First-principles data

compound, space group, functional, result
Sr2HIO6, P1, r2SCAN meta-GGA, m*_DOS (electrons) 0.63 m₀; conduction band effective density of states Nc at 300 K 1.3e+19 per cm³; splitting between the lowest and second-lowest conduction bands 3.35 eV; hole mass 5.4 m₀; hole DOS effective mass 10 m₀; effective density of states for holes at T = 300 K 8.4e+20 per cm³
Hf3PaLi4S8, No. 166, r2SCAN meta-GGA, mean Bader charge on lithium atoms 0.91 e; mean Bader charge on protactinium atoms 1.99 e; mean Bader charge on hafnium atoms 1.93 e; mean Bader charge on sulfur atoms -1.43 e